Simulation summary

Ag2CdAlTe4 (space group C2) by r2SCAN+D4 → density of states within about 0.4 eV of the Fermi level 0.512 states/eV per atom
RbKPdBr4 (space group Pmmm), I substituting for Br, 1 in 16 by HSE06 hybrid DFT → lattice constant a 4.512 Å, lattice constant b 7.540 Å, lattice constant c 7.761 Å, mean distance from the doped site to its nearest neighbour 2.600 Å, change in volume per atom 1.518 %
monoclinic PdZrGe (space group P2_1/m), (010) slab, 3.9 Å thick by PET-OMAD-S (machine-learned potential) → surface energy 2.0 J/m2
cubic SnCu7 (space group Fm-3m), neutral antisite copper on the tin sublattice (CuSn), 32-atom simulation cell by N12 → density of states within about 0.4 eV of the Fermi level 0.273 states/eV per atom
orthorhombic ZnBaO2 (space group Pna2_1), (100) slab, 12.6 Å thick by HISS → theoretical smallest direct gap 3.513 eV
monoclinic CuAgS6 (space group C2/m) by r2SCAN+D3(BJ) → density of states within about 0.2 eV of the Fermi level 0.329 states/eV per atom
tetragonal Ni15PtCo4 (space group P4/mmm) by MACE-MPA-0 (machine-learned potential) → formation energy 0.0 eV/atom
trigonal MoWS3Se (space group P-3m1), iodine-on-selenium substitution (ISe), 1 in every 6 substituted by rVV10 (remark: doubtful: the moment doesn't fit the electron count, so bands are partly filled on this k-mesh) → net spin moment of the cell 0.625 μB, largest spin moment on one atom 0.126 μB
ferroelectric orthorhombic ZrO2, hydrogen-on-oxygen substitution (HO) (4-fold site), with 6.25% hydrogen by TASK → net spin moment of the cell 0.995 μB, largest spin moment on one atom 0.203 μB
orthorhombic FeRuSi (space group Cmcm), (100) slab, 5.7 Å thick by rVV10+SOC → net magnetic moment 0.8 μB/atom
monoclinic K2TeS3 (space group P2_1/c) by LAK (remark: doubtful: it includes the strain energy of another functional's geometry) → formation energy -1.0 eV/atom
orthorhombic Rh5Sr2Sb4 (space group Fmmm) by r2SCAN+SOC → density of states within about 0.4 eV of the Fermi level 0.522 states/eV per atom